Calculated properties

* nickel monosilicide (NiSi) [#62], Si randomly substituted for Ni, Ni-site fraction 24%, overall site fraction 12.0/100: DFT-PBEsol (remark: many defects may have changed form on relaxing; a cell changed shape, which a film might not allow) root-mean-square displacement of the atoms from their lattice sites 0.40 Å, largest principal strain against the perfect crystal at equal volume (in any cell, uncertain by up to 2 points) 11.8 %
* scandium trialuminide (Al3Sc) [#221], randomly distributed H interstitials, 12.0 per 100 lattice sites, initial site selected by a machine-learning potential: DFT-PBEsol (remark: the interstitials may not be on their most stable site) root-mean-square displacement of the atoms from their lattice sites 0.09 Å, largest principal strain against the perfect crystal at equal volume (in any cell, uncertain by up to 2 points) 0.4 %, mean number of Al neighbors of an interstitial 3, mean number of Sc neighbors of an interstitial 1
* nickel disilicide (NiSi2) [#225], C randomly substituted for Si, Si-site fraction 9%, overall site fraction 5.8/100: DFT-PBEsol (remark: many defects may have changed form on relaxing) root-mean-square displacement of the atoms from their lattice sites 0.31 Å, largest principal strain against the perfect crystal at equal volume (in any cell, uncertain by up to 2 points) 2.0 %
* ruthenium monoaluminide (RuAl) [#221], Cl randomly substituted for Ru, Ru-site fraction 12%, overall site fraction 6.1/100: DFT-PBEsol (remark: many defects may have changed form on relaxing) root-mean-square displacement of the atoms from their lattice sites 0.22 Å, largest principal strain against the perfect crystal at equal volume (in any cell, uncertain by up to 2 points) 0.5 %
* niobium disilicide (NbSi2) [#180], randomly distributed O interstitials, concentration of 12.2 per 100 host sites: DFT-PBEsol root-mean-square displacement of the atoms from their lattice sites 0.24 Å, largest principal strain against the perfect crystal at equal volume (in any cell, uncertain by up to 2 points) 0.6 %, mean number of Si neighbors of an interstitial 2.1, mean number of Nb neighbors of an interstitial 0.7
* niobium trialuminide (Al3Nb) [#139], randomly distributed O interstitials, D0₂₂ structure, 12.0 defects per 100 lattice sites: DFT-PBEsol root-mean-square displacement of the atoms from their lattice sites 0.14 Å, largest principal strain against the perfect crystal at equal volume (in any cell, uncertain by up to 2 points) 2.4 %, mean number of Al neighbors of an interstitial 3.8, mean number of Nb neighbors of an interstitial 1
* tantalum trialuminide (Al3Ta) [#139], Ta randomly substituted for Al, 6.2 point defects per 100 sites of the D0₂₂ lattice, corresponding to 8% of the aluminum sites: DFT-PBEsol root-mean-square displacement of the atoms from their lattice sites 0.05 Å, largest principal strain against the perfect crystal at equal volume (in any cell, uncertain by up to 2 points) 0.9 %
* Al3Ru2 [#139], randomly distributed Ru vacancies, Ru-site fraction 30%, overall site fraction 12.0/100: DFT-PBEsol root-mean-square displacement of the atoms from their lattice sites 0.13 Å, largest principal strain against the perfect crystal at equal volume (in any cell, uncertain by up to 2 points) 2.7 %